r²SCAN predicts that Pb$_5$Se$_6$ in No. 12 has a V/N of 30.1 Å³/atom.
HSE06 gives ordered AuIn₀.₂₅Ga₀.₂₅Al₀.₅S₂ in Amm2, orthorhombic a formation enthalpy of -0.52 eV/atom.
SCAN predicts that Sc$_3$CoPt$_2$ in No. 123 (+0.75% (001) biaxial strain) (remark: doubtful) has a net magnetic moment μ of 0.15 μB per atom.
DD-r²SCANH gives BaZrO$_3$ in No. 140 a photon energy at which the absorption coefficient reaches 10 μm⁻¹ of 6.096 eV, a power reflection coefficient at 589 nm of 12.24 %, a n(589 nm) of 2.077, an optical constant k at λ = 589 nm of 0.000, a n(193 nm) of 2.723 and an optical constant k at λ = 193 nm of 0.261.
MACE-MPA-0 (machine-learned potential) predicts that CuCdZn$_2$O$_4$ in No. 156 has a formation enthalpy of -1.15 eV/atom.
PBEsol+SOC gives CoNi$_2$Zn in No. 123 a D(E) averaged from about 0.2 eV below to about 0.2 eV above E$_F$ of 1.352 states/eV per atom, a largest local magnetic moment (spin contribution) of 1.497 μ_B and a largest orbital moment magnitude on any atom of 0.110 μ_B.
rVV10 gives TaSn$_2$S$_6$ in No. 148 (remark: without LO-TO splitting) a maximum zone-center phonon frequency (no LO-TO splitting) of 338 cm^-1.
PET-OMAD-S (machine-learned potential) predicts that BeHgSiSe4 in I-4 (on the lattice of BeHgGeSe4) has a Hill shear modulus of 24.20 GPa, an E$_{Hill}$ of 60.04 GPa, an elastic tensor component C$_{11}$ of 58.46 GPa, an elastic tensor component C$_{12}$ of 25.20 GPa, an elastic tensor component C$_{13}$ of 29.80 GPa and an elastic tensor component C$_{33}$ of 61.09 GPa.
WC gives FeS in No. 194 a D(E) averaged from about 0.2 eV below to about 0.2 eV above E$_F$ of 1.042 states/eV per atom and a mean magnitude of the group velocity on the Fermi surface of 2.559 10⁵ m/s.
r²SCAN predicts that MnCo$_2$Mg$_3$ in No. 123 (cell parameters taken from MnCo$_2$Tl$_3$) has a D(E) averaged from about 0.2 eV below to about 0.2 eV above E$_F$ of 0.415 states/eV per atom, a spin polarisation of the electronic states near the Fermi level of -20.39 %, a Hill shear modulus of 29.50 GPa, an E$_{Hill}$ of 69.06 GPa, an elastic tensor component C$_{11}$ of 65.71 GPa and an elastic tensor component C$_{12}$ of 36.64 GPa.
HSE06 predicts that Ti$_{10}$ON in No. 2 (ε_[001] = +2%, uniaxial) has a calculated band gap E$_g$ of 0.00 eV.
SevenNet-l3i5 (machine-learned potential) predicts that BaSrCo$_4$P$_8$ in No. 123 (+2% (001) biaxial strain) has a V/N of 17.4 Å³/atom.
r²SCAN gives hemusite (Cu$_6$SnMoS$_8$) a V/N of 19.6 Å³/atom.
r²SCAN predicts that SrCu2GeSb2 in P-3m1 (-1% biaxial strain in the (0001) plane) has a calculated band gap E$_g$ of 0.00 eV.
r²SCAN gives Cr$_6$IrRh in No. 200 (-2% (001) biaxial strain) a ρ of 10.62 g/cm^3, an average distance from each atom to its closest neighbor of 2.309 angstrom, a minimum first-shell distance around Ir of 2.535 angstrom, a distance from iridium to the furthest atom in its first coordination sphere of 2.588 angstrom and a strain perpendicular to the (001) plane of 1.758 %.
HSE06 predicts that Cs2Se5 in C2/m (on the lattice of Cs2Te5) has a calculated band gap E$_g$ of 1.04 eV.
PBE gives Sc$_2$VSi$_2$ in No. 12 a calculated E$_{CBM}$ − E$_{VBM}$ over the mesh k-points only (may exceed the true E$_g$, taken as 0 if below 0.1 eV) of 0.00 eV.
LDA gives Co$_2$Ag$_2$CuRu in No. 12 a net magnetic moment μ of 0.75 μB per atom.
PBEsol+U gives Y$_6$UO$_{12}$ in No. 148 a calculated band gap E$_g$ of 2.99 eV.
r²SCAN predicts that Hf$_2$TaWCr$_8$ in No. 115 has an elastic tensor component C$_{33}$ of 338.0 GPa, an elastic tensor component C$_{44}$ of 96.55 GPa, a polycrystalline Poisson's ratio ν (Hill average) of 0.339, a polycrystalline longitudinal elastic wave velocity v$_l$ of 5.602 km/s, an aggregate shear-wave velocity V$_S$ of 2.768 km/s and an elastic Debye temperature θ$_D$ of 384.7 K.
PBEsol predicts that SrAu2BiF8 in P-1 has a D(E) averaged from about 0.4 eV below to about 0.4 eV above E$_F$ of 0.427 states/eV per atom.
PBEsol gives Ti$_2$FeCo$_2$ in No. 71 (under uniaxial strain of +2% in the [001] direction, other dimensions fixed) a D(E) averaged from about 0.2 eV below to about 0.2 eV above E$_F$ of 1.266 states/eV per atom, a spin polarisation of the electronic states near the Fermi level of -16.68 %, a largest local magnetic moment (spin contribution) of 1.568 μ_B and an axial stress under uniaxial loading (tensile positive) of 4.431 GPa.
PBEsol gives Ga$_3$S$_4$ in No. 12 a D(E) averaged from about 0.2 eV below to about 0.2 eV above E$_F$ of 0.185 states/eV per atom, a Hill shear modulus of 27.78 GPa, an E$_{Hill}$ of 73.12 GPa, a polycrystalline Poisson's ratio ν (Hill average) of 0.316, a polycrystalline longitudinal elastic wave velocity v$_l$ of 4.850 km/s and an aggregate shear-wave velocity V$_S$ of 2.515 km/s.
r²SCAN gives Fe$_2$Li$_6$CuAg in No. 8 a calculated band gap E$_g$ of 0.00 eV.
PBEsol predicts that D019 Ti3Sn in P63/mmc has a formation enthalpy of -0.35 eV/atom.
r²SCAN gives CH$_4$ in No. 217 (0.5 GPa) (remark: doubtful) a hole effective mass m$_h$* harmonically averaged over directions of 1.829 m_0.
PBEsol gives RbRuO$_3$ in No. 166 (cell parameters taken from KRuO$_3$) a D(E) averaged from about 0.2 eV below to about 0.2 eV above E$_F$ of 0.465 states/eV per atom.
r²SCAN gives SrPbCu$_4$O$_6$ in No. 12 (ε_[100] = -3%, uniaxial) an energy difference ΔE with respect to the unstrained lattice of 8.474 meV/atom and an axial stress under uniaxial loading (tensile positive) of -6.777 GPa.
rVV10 predicts that C20H10N2 in P-1 (at 6 GPa) (remark: doubtful: the cell isn't fully relaxed) has a lowest zone-center optical phonon frequency (negative if imaginary) of 65.95 cm^-1.
TASK predicts that RbYBiH in No. 160 (cell parameters taken from RbInBiH) has an electron effective mass of 2.01 m_0.
r²SCAN predicts that Hf$_4$MoGa in No. 124 has a D(E) averaged from about 0.4 eV below to about 0.4 eV above E$_F$ of 0.892 states/eV per atom.
LDA gives CrRh$_2$S$_4$ in No. 227 (remark: doubtful: it includes the strain energy of another functional's geometry) a formation enthalpy of -0.61 eV/atom.